Simulation summary

The reaction Si(SiH3)4(g) → Si(SiH3)3* + SiH3* (dissociative adsorption) at the two atoms of one dimer (bare Si and bare Si) on otherwise Cl-covered Si(001)-2×1 (2.36 nm² cell) was studied in RPBE//r2SCAN+rVV10 (remark: r2SCAN+rVV10 missed its lab check on barriers), where its activation energy Ea measured from the adsorbed state equals 1.31 eV, its energy of the transition state with respect to the infinitely separated reactants equals 1.67 eV, its Ea (reverse) equals 1.39 eV and its overall barrier Eb (biggest climb from any state to a downstream state in the energy diagram) equals 1.67 eV.
Within r²SCAN, YPdIn (space group P-62m) (r2SCAN structure) is found to have a ⟨vF⟩ of 4.66 ×10⁵ m/s.
a cubic-derived (Fm-3m) ZrO2 (111) film with 5 layers of metal ions and vacuum on both sides (at -3% biaxial strain, bare, held to its symmetry) was studied in r2SCAN+rVV10 (remark: not checked against measurements; keeps its phase only while its symmetry is held), where its average cation Bader charge in cation layer 1 from the surface (averaged over both surfaces) equals 2.69 e, its average cation Bader charge in cation layer 2 from the surface (averaged over both surfaces) equals 2.71 e and its average cation Bader charge in cation layer 3 from the surface (averaged over both surfaces) equals 2.71 e.
Within r2SCAN on HSE06 geometries, a P_Si-N_i pair in 4H-silicon carbide (4H polytype, charge +1, spin 1/2, on the quasi-cubic site of Si, about C1 symmetry, nucleus: C with 4 Si at 1.86 to 1.88 Å, 2.83 Å from the atom with the most spin, mean of 2 alike) (remark: in a test radical the isotropic part was over 25% off the all-electron value) is found to have a ¹³C Fermi contact term a of 14.4 MHz and an axial component b of the carbon-13 hyperfine tensor (A∥ = a + 2b) of 2.66 MHz.
An O vacancy (charge +1; the missing O was bonded to 3 Ga; nearest metals Ga at 1.9 Å, Ga at 2.0 Å, Ga at 2.2 Å, Ga at 3.1 Å and Ga at 3.3 Å) in amorphous Ga2O3 was studied in HSE06 on r2SCAN geometries (remark: not checked against measurements; a learned potential made the glass; this form is never the stable one in HSE06), where its rms width of the whole ESR spectrum from In, Ga and H hyperfine coupling equals 109.5 mT, its overall ESR hyperfine broadening from In, Ga and H nuclei (standard deviation σ, single dominant nucleus excluded) equals 6.7 mT and its unpaired-spin participation ratio relative to the cell size (about 180 atoms) equals 0.025.
Mn(NH3)6³⁺ (aq) (octahedral coordination, spin multiplicity 5) was studied in ωB97M-V/SMD//B3LYP-D4 with no outer waters, where its energy of the highest occupied molecular orbital equals -9.705 eV, its energy of the lowest unoccupied molecular orbital (which may be diffuse) equals -1.631 eV, its continuum solvation energy equals -1794.3 kJ/mol and its electric dipole moment μ (centre-of-mass origin) equals 0.16 D.
O2 on GaN(0001) terminated by a 3:1 mix of NH2 and NH3 on the top Ga atoms (intact molecule, surface coverage 0.95 nm^-2) was studied in r2SCAN+rVV10 (remark: the slab has an unscreened polarization field), where its E_def(surface) equals 0.00 eV, its distortion energy of the adsorbate, E_dist,ads equals 0.00 eV, its adsorbate-surface interaction energy E_int at the adsorbed geometry equals -0.13 eV, its nonlocal dispersion contribution to the adsorption energy equals -0.08 eV, its ΔE_ZPE on adsorption equals 0.01 eV and its highest normal-mode wavenumber of the adsorbate in the harmonic approximation equals 1615 cm-1.
Within r2SCAN+rVV10, one ruthenium atom adsorbed on the bare (0001) face of β-phase Si3N4 (remark: this method missed its lab check on metal adatoms; the surface is metastable, as it has a lower form) is found to have an E_ads (vs. isolated atom, negative = bound) of -5.319 eV.
Within r²SCAN, an In atom (with a share of the trapped electrons; neighbours O at 2.14, 2.16, 2.17 and 2.28 Å; nearest metal In at 2.95 Å; 1.53 Å from the defect) at an O vacancy holding one H (charge -1; as H on metal; the missing O was bonded to 2 In, 1 Ga and 1 Zn; nearest metals In at 1.5 Å, In at 1.8 Å, In at 2.6 Å, In at 2.8 Å and Ga at 3.4 Å) in non-crystalline In–Ga–Zn oxide with [In]:[Ga]:[Zn] = 2:3:1 (remark: a learned potential made the glass; metals trap two of the electrons, and in HSE06 such forms are almost never as stable as charge +1) is found to have an increase in s-electron count within the atomic sphere relative to the same atom without the defect of 0.09.
Within r2SCAN+rVV10//rev-vdW-DF2, the surface reaction CH3C(CH2)C(CH2)(CH3)O(ads) + O(ads) → CH3C(CH2)(O)C(CH2)CH2(ads) + OH(ads) on Ru(10-11) (remark: not checked against measurements) is found to have a ΔrE for separately adsorbed species of 0.00 eV.
vacancy-compensated B-doped Hf0.5Zr0.5O2 (monoclinic, P21/c) with 6.25% B on cation sites and 1.56% vacancies on O sites (zero stress, one Hf15Zr15B2O63 special quasirandom structure (SQS)) was studied in r²SCAN (remark: not checked against measurements), where its total energy difference with respect to the polar Pca2_1 polymorph equals -57.2 meV per formula unit.
the reaction Mo((CH3)3CNH)((CH3)3CN)(NH2)* → Mo((CH3)3CNH)((CH3)3CN)(NH)* + H* on Mo/N-terminated β-Mo2N(001) was studied in harmonic transition-state theory on optB88-vdW//rev-vdW-DF2 (remark: the same calculation in rev-vdW-DF2 missed its lab check on barriers), where its lg(k_rev/s⁻¹) at 300 °C, site-normalised, unit coverages equals 2.2.
a single Rh adatom on Rh(111) with Co in a quarter of its top layer was studied in GGA-PBEsol (remark: the same calculation in r2SCAN+rVV10 missed its lab check on metal adatoms; the program warned about an electronic state; the added element's arrangement is assumed), where its E_ads (vs. isolated atom, negative = bound) equals -5.283 eV.
Within HSE06 on r2SCAN geometries, the Ga vacancy at the As core of the 90° Shockley partial in cubic gallium arsenide (space group #216) (Burgers vector 1/6⟨112⟩, line along ⟨110⟩, glide plane (111), core structure: glide set, with the double-period reconstruction, one defect per 16.0 Å of line) (remark: the same calculation in r2SCAN missed its lab check in Si; includes the potential of a charged line, which depends on the cell) is found to have a defect–dislocation binding energy at midgap EF, q = -3 at the core and q = -2 in the bulk, positive for attraction of 1.96 eV, a dislocation binding energy of the defect with charge -1, positive if attractive of 2.15 eV and a dislocation binding energy of the defect with charge -3, positive if attractive of 1.99 eV.
the Al(C2H5)3 + RuF5 → Al(C2H5)3F + RuF4 reaction with all species adsorbed on Al-terminated RuAl(100) was studied in RPBE//rev-vdW-DF2 (remark: a lower minimum lies just before the saddle; only an estimate, as no saddle converged; further bonds break past the saddle), where its transition-state energy relative to the separately adsorbed reactants equals 0.29 eV.
The etch step *TiF + *O + HF(g) + HF(g) → *TiF-F + *O-H + HF(g) (HF splitting its H-F bond over TiF and O, with a second HF as the proton's relay) on fluorinated rutile TiO2(110), with 5.2 terminal F and 5.2 bridging F per nm² (1.15 nm² cell) was studied in RPBE//r2SCAN+rVV10 (remark: not checked against measurements; other bonds change too; sensitive to the slab's thickness; the surface is metastable, as it has a lower form), where its reaction energy ΔE = E(separated products) − E(separated reactants), best site found equals 0.00 eV.